Computed values

| Compound | Symmetry | Case | Method | Remark | Result |
|---|---|---|---|---|---|
| the aqueous reaction H2O2 + GaCl2(SbH2)(H2O) → H2O + GaCl2(OSbH2)(H2O) | - | undissociated molecules at 1 mol/L in pure water, no explicit solvent | LC-ωPBE-D3(BJ)/SMD//B3LYP-D4 | checked against only a few measurements | Gibbs free energy change for the reaction at 25 °C -348.2 kJ/mol |
| Mg-Ti co-doped h-BN-like GaN (25% Mg, 25% Ti of cation sites), constrained to be planar | - | zero external stress, random alloy modelled by one Ga24Mg12Ti12N48 SQS | LDA | not checked against measurements | lattice parameter a 3.396 Å; unit-cell parameter c 4.377 Å |
| the gas-phase reaction ScCp2Me → ScCp2 + Me | - | - | ωB97M(2)//PBE0-D3(BJ) | not checked against measurements | ΔH_diss(298 K) of the bond 267.8 kJ/mol |
| wurtzite GaN | P6_3mc, #186 | gallium monovacancy (V_Ga), charge -1, spin 1, about Cs symmetry, nucleus: Ga with 4 N at 1.86 to 1.98 Å, 3.85 Å from the atom with the most spin, mean of 2 alike | HSE | the isotropic part lacks core polarization | A_iso(⁶⁹Ga) -4.75 MHz; Ga-69 dipolar hyperfine constant A_dip (A∥ = A_iso + 2A_dip) 0.32 MHz |
| B1-phase AlN with Y occupying 33.3% of cation sites | - | zero external stress, random alloy modelled by one Al32Y16N48 SQS | r²SCAN+rVV10 | - | Bader charge of Al (average) 2.49 e; Bader charge of Y (average) 1.98 e; Bader charge of N (average) -2.32 e |
| a Si dangling bond (backed by three Si) near the interface of SiO2 on Si0.75Ge0.25(001) strained to Si | - | 0.8 Å into the Si0.75Ge0.25 from interface 2, total charge -1, reaction: Si-H → H in one of that atom's back bonds | HSE06 + transition-state theory with a kT/h prefactor | one path at one site in one model; a carrier stays in the bands, so the reacting atoms have another charge; this method missed its lab check | common logarithm of the forward rate coefficient in s⁻¹, with zero-point correction, at 125 °C -8.6; common logarithm of the forward rate coefficient in s⁻¹, with zero-point correction, at 400 °C 0.4; common logarithm of the zero-point-corrected back-reaction rate in s⁻¹ at 125 °C 9.5; common logarithm of the zero-point-corrected back-reaction rate in s⁻¹ at 400 °C 11.1 |
| (Ca, Nb)-codoped w-GaN with Ca on 4.17% and Nb on 2.08% of cation sites | - | zero external stress, random alloy modelled by one Ga45Ca2NbN48 SQS | r²SCAN+rVV10 | - | Ga effective coordination number 4.0; mean bond distance of Ga to its bonded neighbours 1.947 Å; Ca effective coordination number 4.0; mean bond distance of Ca to its bonded neighbours 2.236 Å; Nb effective coordination number 4.0; mean bond distance of Nb to its bonded neighbours 1.952 Å |
| monoclinic P21/c Hf0.5Zr0.5O2 with 6.25% La substitution on the cation sublattice and, on the O sublattice, 1.56% charge-compensating plus 3.12% uncompensated vacancies | - | zero external stress, random alloy modelled by one Hf15Zr15La2O61 SQS | r²SCAN | not checked against measurements | orientationally averaged static dielectric constant, clamped cell 20.1; ⟨ε∞⟩ 5.24; lowest eigenvalue of the clamped static dielectric tensor 16.7; middle eigenvalue of the static dielectric tensor at fixed strain 20.8; highest principal static relative permittivity at constant strain 22.9 |
| gas-phase dissociative ionization e⁻ + GaMe(dmae) → Ga(dmae)⁺ + CH3 + 2 e⁻ | - | dmae: 2-dimethylaminoethoxo | PBE0-D3(BJ)//ωB97X-D3(BJ) | not checked against measurements | thermochemical threshold at 0 K 8.54 eV |
| a-InGaZnO (In:Ga:Zn = 1:1:2) | - | O atom (bonded to 1 Ga and 2 Zn; to 1 Ga and 3 Zn without the defect; 3.43 Å from the defect) at an O vacancy (charge 0; the missing O was bonded to 1 In, 1 Ga and 2 Zn; nearest metals Zn at 1.6 Å, In at 1.9 Å, Zn at 2.3 Å, Ga at 2.5 Å and Zn at 3.2 Å) | r²SCAN | such values missed their lab check; a learned potential made the glass; it may ionize in a larger cell; includes a lasting rearrangement of the glass | ¹⁷O quadrupole coupling constant (C_Q) 4.13 MHz; ηQ 0.48 |
| gas-phase reaction VO(NMe2)3 → V(O)H(NMe2)2 + MeN=CH2 | - | - | r²SCAN-D4//PBE0-D3(BJ) | not checked against measurements | one-step activation enthalpy at 298 K 207.7 kJ/mol |
| clean surface of InGaZnO4 in the amorphous phase | - | surface In atom (bonded to 3 O, and to O of the adsorbate; 1.5 Å below the adsorbate-free surface's top heavy atom) beside reacted H2O (split into OH (on Ga and In) and H (on O)), adsorbate coverage of 0.86 per nm² | PBEsol ΔSCF on r²SCAN+rVV10 geometries | its lab check passed, but had no case like this; one small patch, and a learned potential made the glass; other products may be lower | In 3d5/2 chemical shift referenced to the substrate's own In 3d5/2 line 0.78 eV |
| elementary step SiHN(C(CH3)(NCH3))(CH3)* → SiH* + Me-amd* on CoSi(100) with mixed Co/Si termination | - | Me-amd: N,N'-dimethylacetamidinate | harmonic transition-state theory on optB88-vdW//rev-vdW-DF2 | the same calculation in rev-vdW-DF2 missed its lab check on barriers | log10(k1/s⁻¹), forward step, T = 200 °C 12.3; log10(k1/s⁻¹), forward step, T = 300 °C 12.4; log10(k1/s⁻¹), forward step, T = 400 °C 12.5; log10 kb (s⁻¹ per site, unit coverages) at 300 °C 9.0 |
| Ca-doped, O-deficient anatase TiO2 (1 Ca_Ti + 1 V_O in 8 f.u.) | - | most stable ordering identified (Cm), optimized at zero stress | GGA-PBEsol | not checked against measurements; the anatase cell is probably only metastable | lowest non-acoustic phonon frequency at the gamma point (23-atom cell, LO-TO splitting omitted) 51 cm^-1; maximum optical phonon frequency at Γ (23-atom cell, LO–TO splitting neglected) 892 cm^-1 |
| amorphous In-Zn-O with In:Zn = 1:3 | - | O atom (bonded to 2 In and 2 Zn; 3.73 Å from the defect) at an O vacancy holding two H (charge +2; as one H on metal and a hydroxyl; the missing O was bonded to 1 In and 3 Zn; nearest metals Zn at 1.9 Å, Zn at 1.9 Å, In at 2.4 Å, Zn at 2.5 Å and Zn at 3.0 Å) | r²SCAN | not checked against measurements; a learned potential made the glass; without the cell's charged background, about 0.2 eV higher per unit of positive charge; with the core hole its sign may differ | O 1s XPS binding energy shift (initial-state approximation) referenced to the mean of all O sites in the defect-free film 0.26 eV; O 1s BE shift (initial state only, same atom, defective minus pristine) 0.20 eV |
| ionizing collision of an electron with a free TeI molecule yielding Te + I⁺ + 2e | - | - | CCSD(T)//ωB97X-D3(BJ) | not checked against measurements | thermochemical threshold at 0 K 11.95 eV |
| Si2H6* + I* → SiH3SiH2* + HI* on Si-terminated TaSi2(10-12) | - | - | harmonic transition-state theory on RPBE//rev-vdW-DF2 | - | log10 kb (s⁻¹ per site, unit coverages) at 300 °C 10.9 |
| Σ53 (6-41)[11-2] symmetric tilt grain boundary in CsCl-type RhAl | - | - | r²SCAN | - | minimum Al–Al separation 2.49 Å; minimum Al–Rh separation 2.36 Å; minimum Rh–Rh separation 2.69 Å |
| initially bare Si0.5Ge0.5(100), with buckled dimers (p(2×2)), after adsorbing 3.3 F per nm² | - | removal of one surface atom as SiF(g), 1.23 nm² cell | HSE06//r²SCAN+rVV10 | not checked against measurements; an upper bound; one random arrangement of the alloy | ΔE_rem (minimum over sites found, any ligands supplied by the surface) 4.60 eV |
| Y-doped m-HfO2 (P21/c), 18.8 cat% Y, with 4.69% compensating O vacancies | - | zero external stress, random alloy modelled by one Hf26Y6O61 SQS | r²SCAN+rVV10 | - | theoretical density 9.043 g cm⁻³; effective frequency of the polar lattice vibrations 335 cm^-1 |
| OH-terminated amorphous HfO2 (6.7 OH nm⁻²) | - | full inhibitor layer of chlorotrimethylsilane (bound by SiMe3Cl + H* → SiC3H9* + HCl), 1.19 nm² surface unit cell, packing density 2.5 molecules/nm² | r²SCAN+rVV10 | one patch of a glass that a learned potential made | highest occupied level of the slab relative to vacuum -5.54 eV; slab CBM vs. vacuum -1.17 eV |
| the gas-phase reaction InCl3(NH3) → InCl3 + NH3 | - | - | PBE0-D3(BJ) | - | length of the In-N bond to the dissociating ligand before dissociation 2.284 Å; cumulative Wiberg-Mayer bond order of the leaving ligand to the remaining fragment 0.38; relaxed bond stiffness (inverse compliance) of the bond being cleaved 100 N/m; q_Bader(leaving ligand) in the reactant 0.15 e; electronic dissociation energy to frozen fragments 141 kJ/mol |
| cubic Rh | Fm-3m, #225 | unsupported 0.27-nm-thick nanosheet with (110) faces, made, 2-atomic-layer film with current flowing along [001] at 300 K | PBEsol + non-self-consistent spin-orbit coupling on rescaled r²SCAN geometries | not checked against measurements | Sharvin conductance per unit width with EF shifted by -0.2 eV 4.34 G₀/nm; Sharvin conductance per unit width with EF shifted by -0.1 eV 4.25 G₀/nm; Sharvin conductance per unit width with EF shifted by +0.1 eV 5.37 G₀/nm; Sharvin conductance per unit width with EF shifted by +0.2 eV 5.98 G₀/nm |
| gaseous CH2OMe | - | name: methoxymethyl radical | B2GP-PLYP-D3(BJ)//ωB97X-D3(BJ) | - | adiabatic ionization energy (AIE) 6.94 eV |